Computed values

4H-SiC [P63mc], Cr on C's site, 4H polytype, quasi-cubic (k) C site, neutral, 2 unpaired electrons, Cr relaxed off the site, like an interstitial beside a vacancy, 1e20 defects/cm³, averaged over directions | r2SCAN + T-matrix and Boltzmann transport (remark: this method missed its lab check; leaves out scattering by the defect's spin or reorientation) | lattice thermal conductivity at 200 K: 273 W/(m K) | lattice thermal conductivity at 400 K: 118 W/(m K) | lattice thermal conductivity at 600 K: 81.1 W/(m K)
β-Si3N4 [P63/m], interstitial C, charge -2, no free-carrier scattering, 1e20 defects/cm³, averaged over directions | r2SCAN + T-matrix and Boltzmann transport (remark: this method missed its lab check on dopants that give free carriers; the defect's scattering is probably a little low; this method makes the pure crystal's conductivity far too high) | lattice thermal conductivity at 200 K: 111 W/(m K) | lattice thermal conductivity at 400 K: 65.8 W/(m K) | lattice thermal conductivity at 600 K: 48.3 W/(m K)
alpha-gallium sesquioxide [R-3c], tungsten at the gallium position (WGa), charge +3, no free-carrier scattering, 1e20 defects/cm³, averaged over directions | HSE06 (partly with r2SCAN force constants) + T-matrix and Boltzmann transport (remark: the same calculation in r2SCAN missed its lab check on dopants that give free carriers; the defect's scattering is probably a little low) | lattice thermal conductivity at 200 K: 16.7 W/(m K) | lattice thermal conductivity at 400 K: 8.71 W/(m K) | lattice thermal conductivity at 600 K: 6.10 W/(m K)
gallium monoarsenide, tin at the arsenic position (SnAs), charge +1, 2 unpaired electrons, no free-carrier scattering, 1e20 defects/cm³ | PBEsol (partly with r2SCAN force constants) + T-matrix and Boltzmann transport (remark: the same calculation in r2SCAN missed its lab check on dopants that give free carriers; the defect's scattering is probably a little low; leaves out scattering by the defect's spin or reorientation; rough, as its electronic state depends on the k-points) | lattice thermal conductivity at 200 K: 30.3 W/(m K) | lattice thermal conductivity at 400 K: 16.7 W/(m K) | lattice thermal conductivity at 600 K: 11.6 W/(m K)
zinc telluride, nitrogen at the tellurium position (NTe), charge -1, no free-carrier scattering, 1e20 defects/cm³ | PBEsol (partly with r2SCAN force constants) + T-matrix and Boltzmann transport (remark: the same calculation in r2SCAN missed its lab check on dopants that give free carriers; the defect's scattering is probably a little low) | lattice thermal conductivity at 200 K: 19.9 W/(m K) | lattice thermal conductivity at 400 K: 10.9 W/(m K) | lattice thermal conductivity at 600 K: 7.01 W/(m K)
zinc monoselenide, selenium vacancies, charge +2, no free-carrier scattering, 1e20 defects/cm³ | PBEsol (partly with r2SCAN force constants) + T-matrix and Boltzmann transport (remark: the same calculation in r2SCAN missed its lab check on dopants that give free carriers; the defect's scattering is probably a little low; a lower structure may have been missed; this charge state may not be the stable one) | lattice thermal conductivity at 200 K: 12.5 W/(m K) | lattice thermal conductivity at 400 K: 7.45 W/(m K) | lattice thermal conductivity at 600 K: 5.28 W/(m K)
aluminium nitride, ruthenium in an interstitial position (Ru(i)), charge +2, no free-carrier scattering, 1e20 defects/cm³, averaged over directions | r2SCAN + T-matrix and Boltzmann transport (remark: this method missed its lab check on dopants that give free carriers; the defect's scattering is probably a little low) | lattice thermal conductivity at 200 K: 160 W/(m K) | lattice thermal conductivity at 400 K: 95.1 W/(m K) | lattice thermal conductivity at 600 K: 71.1 W/(m K)
rutile tin(IV) oxide, sulfur at the oxygen position (SO), neutral, 1e20 defects/cm³, averaged over directions | HSE06 (partly with r2SCAN force constants) + T-matrix and Boltzmann transport (remark: the same calculation in r2SCAN missed its lab check) | lattice thermal conductivity at 200 K: 55.6 W/(m K) | lattice thermal conductivity at 400 K: 27.6 W/(m K) | lattice thermal conductivity at 600 K: 18.4 W/(m K)